At the r2SCAN, for the best-conducting or the mean polarisation level, CuZnS2 in R3m, no. 160 shows a lowest plasmon energy ħω_p (highest-conductivity or averaged polarization) of 2.01 eV.
According to r2SCAN+rVV10, for the best-conducting or the mean polarisation, YHf3S6 in C2/m, no. 12 has a lowest plasmon energy ħω_p (highest-conductivity or averaged polarization) of 1.95 eV.
At the r2SCAN, for the best-conducting or the mean polarisation level, LaPo in Fm-3m (remark: above a zero of ε1 at 1.94 eV that is too damped to count) shows a lowest plasmon energy ħω_p (highest-conductivity or averaged polarization) of 9.77 eV.
At the r2SCAN+D4, for the best-conducting or the mean polarisation level, Hg9Al2Ge4F24 in P-1, no. 2 (wavelength: 633, thickness: 10) (remark: above a zero of ε1 at 2.32 eV that is too damped to count) shows a lowest plasmon energy ħω_p (highest-conductivity or averaged polarization) of 4.68 eV.
According to r2SCAN+rVV10, for the best-conducting or the mean polarisation, Er4HfAs2Se2S in Immm has a lowest plasmon energy ħω_p (highest-conductivity or averaged polarization) of 2.10 eV.
At the r2SCAN+rVV10, for the best-conducting or the mean polarisation level, Sr7LaBi6Br2 in Cm (remark: above a zero of ε1 at 1.11 eV that is too damped to count) shows a lowest plasmon energy ħω_p (highest-conductivity or averaged polarization) of 11.25 eV.
At the r2SCAN, for the best-conducting or the mean polarisation level, ZrNi4Zn in F-43m, no. 216 (remark: above a zero of ε1 at 0.30 eV that is too damped to count) shows a lowest plasmon energy ħω_p (highest-conductivity or averaged polarization) of 14.85 eV.
At the r2SCAN, for the best-conducting or the mean polarisation level, ZnScSe in P4/nmm shows a lowest plasmon energy ħω_p (highest-conductivity or averaged polarization) of 2.07 eV.
At the r2SCAN, for the best-conducting or the mean polarisation level, Li3BC2 in C2/m, no. 12 shows a lowest plasmon energy ħω_p (highest-conductivity or averaged polarization) of 3.05 eV.
At the r2SCAN, for the best-conducting or the mean polarisation level, Nd14Bi6O15 in Immm, no. 71 shows a lowest plasmon energy ħω_p (highest-conductivity or averaged polarization) of 2.03 eV.
According to r2SCAN+rVV10, for the best-conducting or the mean polarisation, Hg7Se2 in P-4m2, no. 115 (remark: above a zero of ε1 at 5.09 eV that is too damped to count) has a lowest plasmon energy ħω_p (highest-conductivity or averaged polarization) of 10.16 eV.
At the r2SCAN, for the best-conducting or the mean polarisation level, TiCrTc2 in Fm-3m, no. 225 (remark: above a zero of ε1 at 0.32 eV that is too damped to count) shows a lowest plasmon energy ħω_p (highest-conductivity or averaged polarization) of 11.19 eV.